{"compound": "gaseous SF4⁻", "system": "doublet, anion of: sulfur tetrafluoride", "method": "ωB97X-D3(BJ)", "zero-point energy [eV]": 0.217, "lowest harmonic vibrational frequency [cm-1]": 147, "highest normal-mode frequency (harmonic) [cm-1]": 581}
{"compound": "gaseous Zn(OMe)⁺", "system": "singlet, cation of: methoxozinc", "method": "ωB97X-D3(BJ)", "remark": "the ion is at best metastable", "zero-point energy [eV]": 1.125, "lowest harmonic vibrational frequency [cm-1]": 148, "highest normal-mode frequency (harmonic) [cm-1]": 3164}
{"compound": "gaseous AlCl2(dmp)⁺", "system": "doublet, cation of: dichloro(3-dimethylaminopropyl)aluminium", "method": "ωB97X-D3(BJ)", "zero-point energy [eV]": 4.696}
{"compound": "gaseous SO2⁻", "system": "doublet, anion of: sulfur dioxide", "method": "ωB97X-D3(BJ)", "zero-point energy [eV]": 0.165}
{"compound": "gaseous SiCl3Br", "system": "name: bromotrichlorosilane", "method": "ωB97X-D3(BJ)", "zero-point energy [eV]": 0.191, "lowest harmonic vibrational frequency [cm-1]": 129, "highest normal-mode frequency (harmonic) [cm-1]": 633}
{"compound": "gaseous Zn(OMe)2⁻", "system": "doublet, anion of: dimethoxozinc", "method": "ωB97X-D3(BJ)", "zero-point energy [eV]": 2.185}
{"compound": "gaseous GaMeI2⁺", "system": "doublet, cation of: diiodo(methyl)gallium", "method": "ωB97X-D3(BJ)", "zero-point energy [eV]": 1.026, "highest normal-mode frequency (harmonic) [cm-1]": 3193}
{"compound": "gaseous ReO⁺", "system": "quintet, cation of: rhenium monoxide", "method": "ωB97X-D3(BJ)", "remark": "a ground state's spin is unsure", "zero-point energy [eV]": 0.066, "vibrational constant ωe [cm-1]": 1065}
{"compound": "gaseous WO2H2", "system": "name: dihydridodioxotungsten", "method": "ωB97X-D3(BJ)", "zero-point energy [eV]": 0.568, "lowest harmonic vibrational frequency [cm-1]": 348, "highest normal-mode frequency (harmonic) [cm-1]": 2030}
{"compound": "gaseous WH2Cl2⁺", "system": "doublet, cation of: dichlorodihydridotungsten", "method": "ωB97X-D3(BJ)", "zero-point energy [eV]": 0.445, "lowest harmonic vibrational frequency [cm-1]": 97, "highest normal-mode frequency (harmonic) [cm-1]": 2168}
{"compound": "gaseous TeO2(OH)⁺", "system": "singlet, rearranged, cation of: hydroxodioxotellurium", "method": "ωB97X-D3(BJ)", "zero-point energy [eV]": 0.528, "lowest harmonic vibrational frequency [cm-1]": 233, "highest normal-mode frequency (harmonic) [cm-1]": 3730}
{"compound": "gaseous TiF3(OH)⁻", "system": "doublet, anion of: trifluoro(hydroxo)titanium", "method": "ωB97X-D3(BJ)", "zero-point energy [eV]": 0.486, "lowest harmonic vibrational frequency [cm-1]": 116, "highest normal-mode frequency (harmonic) [cm-1]": 3879}
{"compound": "gaseous SbF4⁻", "system": "singlet, anion of: antimony tetrafluoride", "method": "ωB97X-D3(BJ)", "zero-point energy [eV]": 0.194, "lowest harmonic vibrational frequency [cm-1]": 113, "highest normal-mode frequency (harmonic) [cm-1]": 604}
{"compound": "gaseous Mo(iPrCp)⁻", "system": "septet, anion of: (isopropylcyclopentadienyl)molybdenum", "method": "ωB97X-D3(BJ)", "zero-point energy [eV]": 4.538}
{"compound": "gaseous AlS", "system": "name: aluminium monosulfide", "method": "ωB97X-D3(BJ)", "zero-point energy [eV]": 0.039, "vibrational constant ωe [cm-1]": 631}
{"compound": "gaseous Co(O)H2", "system": "name: dihydridooxocobalt", "method": "ωB97X-D3(BJ)", "remark": "a species has a lower, rearranged form; the neutral has a lower form", "zero-point energy [eV]": 0.435}
{"compound": "gaseous BF(NH3)", "system": "name: amminefluoroboron", "method": "ωB97X-D3(BJ)", "zero-point energy [eV]": 1.075, "lowest harmonic vibrational frequency [cm-1]": 84, "highest normal-mode frequency (harmonic) [cm-1]": 3634}
{"compound": "gaseous ZrOI2⁻", "system": "doublet, anion of: diiodooxozirconium", "method": "ωB97X-D3(BJ)", "zero-point energy [eV]": 0.099}
{"compound": "gaseous BH2(CO)⁻", "system": "singlet, anion of: carbonyldihydridoboron", "method": "ωB97X-D3(BJ)", "zero-point energy [eV]": 0.706, "lowest harmonic vibrational frequency [cm-1]": 363, "highest normal-mode frequency (harmonic) [cm-1]": 2559}
{"compound": "gaseous CF3CH=CF2⁺", "system": "doublet, cation of: 1,1,3,3,3-pentafluoropropene", "method": "ωB97X-D3(BJ)", "zero-point energy [eV]": 1.143}
{"compound": "gaseous Nb(NtBu)(NEt2)2⁺", "system": "singlet, rearranged, cation of: (tert-butylimido)bis(diethylamido)niobium", "method": "ωB97X-D3(BJ)", "zero-point energy [eV]": 11.105}
{"compound": "gaseous MoOCl⁻", "system": "triplet, anion of: chlorooxomolybdenum", "method": "ωB97X-D3(BJ)", "remark": "a ground state's spin is unsure", "zero-point energy [eV]": 0.090}
{"compound": "gaseous AlMe2(NMe2)", "system": "name: (dimethylamido)dimethylaluminium", "method": "ωB97X-D3(BJ)", "zero-point energy [eV]": 4.199}
{"compound": "gaseous W(NtBu)2(NMe2)2", "system": "name: bis(tert-butylimido)bis(dimethylamido)tungsten (BTBMW)", "method": "ωB97X-D3(BJ)", "zero-point energy [eV]": 11.421}
{"compound": "gaseous Zr(OMe)4⁺", "system": "doublet, cation of: tetramethoxozirconium", "method": "ωB97X-D3(BJ)", "zero-point energy [eV]": 4.474}
{"compound": "gaseous RuMeF2⁺", "system": "quintet, cation of: difluoro(methyl)ruthenium", "method": "ωB97X-D3(BJ)", "remark": "a ground state's spin is unsure", "zero-point energy [eV]": 1.074, "lowest harmonic vibrational frequency [cm-1]": 64, "highest normal-mode frequency (harmonic) [cm-1]": 3198}
{"compound": "gaseous Si(O)H⁻", "system": "singlet, anion of: hydridooxosilicon", "method": "ωB97X-D3(BJ)", "zero-point energy [eV]": 0.214}
{"compound": "gaseous MnH(CO)3⁺", "system": "sextet, cation of: tricarbonylhydridomanganese", "method": "ωB97X-D3(BJ)", "remark": "a ground state's spin is unsure", "zero-point energy [eV]": 0.710, "lowest harmonic vibrational frequency [cm-1]": 35, "highest normal-mode frequency (harmonic) [cm-1]": 2337}
{"compound": "gaseous Bi(NMe2)⁺", "system": "doublet, cation of: (dimethylamido)bismuth", "method": "ωB97X-D3(BJ)", "zero-point energy [eV]": 2.242}
{"compound": "gaseous SiOI", "system": "name: iodooxosilicon", "method": "ωB97X-D3(BJ)", "zero-point energy [eV]": 0.109}
{"compound": "gaseous InCl3(OH2)⁻", "system": "doublet, in loosely held pieces, anion of: aquatrichloroindium", "method": "ωB97X-D3(BJ)", "zero-point energy [eV]": 0.737, "lowest harmonic vibrational frequency [cm-1]": 24, "highest normal-mode frequency (harmonic) [cm-1]": 3832}
{"compound": "gaseous CuCl(N2)⁺", "system": "doublet, cation of: chloro(dinitrogen)copper", "method": "ωB97X-D3(BJ)", "zero-point energy [eV]": 0.226}